First-principles data

Crystal; Symmetry; measured; Functional; Result
LuYB4; P6/mmm, no. 191; -; DFT-r2SCAN; "mass density 7.32 g/cm^3; energy relative to competing phases 2 meV atom⁻¹; atomisation energy per atom 6.23 eV atom⁻¹; density of states at the Fermi level 0.27 per eV per atom"
α-Ga4GeO8; C2/m, no. 12; -; DFT-r2SCAN; "mass density 5.65 g/cm^3; energy relative to competing phases 1 meV atom⁻¹; atomisation energy per atom 4.94 eV atom⁻¹"
IrTeI; P3m1, no. 156; -; r²SCAN+rVV10; "mass density 8.87 g/cm^3; atomisation energy per atom 4.05 eV atom⁻¹"
CsCoScSe3; Cmcm, no. 63; -; r²SCAN+rVV10; "mass density 4.86 g/cm^3; energy relative to competing phases -25 meV atom⁻¹; atomisation energy per atom 4.40 eV atom⁻¹"
Li3Co2(PO4)(P2O7); P1, no. 1; -; r²SCAN+U; mass density 3.23 g/cm^3
KNi4As3; P4/mmm; -; DFT-PBEsol; "mass density 6.08 g/cm^3; density of states at the Fermi level 0.64 per eV per atom"
Ta2B9; P31m, no. 157; -; DFT-r2SCAN; "mass density 8.24 g/cm^3; atomisation energy per atom 6.41 eV atom⁻¹; density of states at the Fermi level 0.274 per eV per atom"
ReCl5; C2/c; ReCl5 (monoclinic, P21/c): density 3.9 g/cm³; r²SCAN+rVV10; "mass density 4.21 g/cm^3; energy relative to competing phases 25 meV atom⁻¹; atomisation energy per atom 3.26 eV atom⁻¹"
MgMnSi2O6; C2/c, no. 15; MgMnSi2O6 (kanoite, P21/c): density 3.6 g/cm³ (calculated from X-ray cell, natural Mn1.02Mg0.88Fe0.10); r²SCAN+U; "mass density 3.52 g/cm^3; energy relative to competing phases -11 meV atom⁻¹"
K2AgAu; Cmcm, no. 63; -; DFT-r2SCAN; "mass density 5.27 g/cm^3; atomisation energy per atom 2.17 eV atom⁻¹; density of states at the Fermi level 0.198 per eV per atom"
CaTa2N2; R-3m, no. 166; -; DFT-r2SCAN; "mass density 10.65 g/cm^3; energy relative to competing phases -18 meV atom⁻¹; atomisation energy per atom 6.74 eV atom⁻¹; density of states at the Fermi level 0.17 per eV per atom"
filled skutterudite NaFe4Sb12; -; -; DFT-PBE; "mass density 7.26 g/cm^3; energy relative to competing phases -19 meV atom⁻¹; atomisation energy per atom 3.19 eV atom⁻¹; density of states at the Fermi level 0.78 per eV per atom"
LaAu2In; Cmcm, no. 63; -; DFT-PBE; "mass density 11.11 g/cm^3; energy relative to competing phases 47 meV atom⁻¹; atomisation energy per atom 3.82 eV atom⁻¹; density of states at the Fermi level 0.65 per eV per atom"
LiLuOF2; Pca21; -; DFT-r2SCAN; "mass density 6.72 g/cm^3; energy relative to competing phases 23 meV atom⁻¹; atomisation energy per atom 5.84 eV atom⁻¹"
TlBiO2; P2_1/m, no. 11; -; r²SCAN+rVV10; "mass density 9.23 g/cm^3; energy relative to competing phases -6 meV atom⁻¹; atomisation energy per atom 3.75 eV atom⁻¹"
beryllium molybdate; P3_121, no. 152; -; DFT-r2SCAN; "mass density 3.27 g/cm^3; energy relative to competing phases 4 meV atom⁻¹; atomisation energy per atom 5.83 eV atom⁻¹"
TeI2Br2; P-1, no. 2; -; r²SCAN+rVV10; "mass density 4.71 g/cm^3; energy relative to competing phases 6 meV atom⁻¹; atomisation energy per atom 1.91 eV atom⁻¹"
NaBaFe2O6; P1; -; DFT-r2SCAN; "mass density 5.17 g/cm^3; atomisation energy per atom 4.70 eV atom⁻¹; density of states at the Fermi level 0.101 per eV per atom"
Mn7O8; Fm-3m, no. 225; -; r²SCAN+U; "mass density 5.01 g/cm^3; energy relative to competing phases 41 meV atom⁻¹"
Na2MgI4; I-4; -; DFT-r2SCAN; "mass density 3.13 g/cm^3; energy relative to competing phases 67 meV atom⁻¹; atomisation energy per atom 2.58 eV atom⁻¹"
LiMgPdSn-type MnFeCoGe; -; -; DFT-PBE; "mass density 8.67 g/cm^3; energy relative to competing phases 11 meV atom⁻¹; atomisation energy per atom 4.55 eV atom⁻¹; density of states at the Fermi level 0.56 per eV per atom"
CuCdCl4·4H2O; P-1, no. 2; -; r²SCAN+rVV10; "mass density 2.93 g/cm^3; energy relative to competing phases -12 meV atom⁻¹; atomisation energy per atom 3.36 eV atom⁻¹"
TmAgTe2; I4_1/amd, no. 141; TmAgTe2 (trigonal, CuScS2 type, P3m1): density 7.93 g/cm³ (X-ray); r²SCAN+rVV10; "mass density 7.81 g/cm^3; energy relative to competing phases 77 meV atom⁻¹"
IrSbTe; P2_13, no. 198; density 11.2 g/cm³ (pyrite type, 298 K, ordered, X-ray density); r²SCAN+D4; "mass density 11.06 g/cm^3; energy relative to competing phases -99 meV atom⁻¹"
AuPS4; Ibam, no. 72; -; DFT-r2SCAN; "mass density 3.46 g/cm^3; atomisation energy per atom 3.32 eV atom⁻¹"
MgRuIrSi; F-43m, no. 216; -; DFT-r2SCAN; "mass density 10.87 g/cm^3; atomisation energy per atom 5.51 eV atom⁻¹; density of states at the Fermi level 0.30 per eV per atom"
Ni2TeO6; P-31m, no. 162; -; DFT-r2SCAN; "mass density 6.51 g/cm^3; energy relative to competing phases 92 meV atom⁻¹; atomisation energy per atom 4.14 eV atom⁻¹; density of states at the Fermi level 0.27 per eV per atom"
Li2AuBi; F-43m; -; DFT-PBEsol; "mass density 9.30 g/cm^3; density of states at the Fermi level 0.12 per eV per atom"
double perovskite Sr2YOsO6; -; -; DFT-r2SCAN; "mass density 6.63 g/cm^3; energy relative to competing phases -58 meV atom⁻¹; atomisation energy per atom 6.04 eV atom⁻¹"
Mg3NbB6; R3m; -; DFT-r2SCAN; "mass density 3.60 g/cm^3; atomisation energy per atom 5.22 eV atom⁻¹; density of states at the Fermi level 0.22 per eV per atom"
GdLuO3; R3c; -; DFT-r2SCAN; "mass density 8.81 g/cm^3; energy relative to competing phases 38 meV atom⁻¹; atomisation energy per atom 7.12 eV atom⁻¹"
Rb2FeF5; Pnma; -; r²SCAN+U; "mass density 4.07 g/cm^3; energy relative to competing phases -23 meV atom⁻¹"